| Crystal | Symmetry | System | Method | Remark | Relative energy E_rel (reference: Imm2 ordering) [meV atom⁻¹] |
|---|---|---|---|---|---|
| SnPb2STe2 | C2/m | C2/m order | PBEsol | doubtful: it relaxed to a cell whose proportions differ from the given one's by over 8% | -0.413 |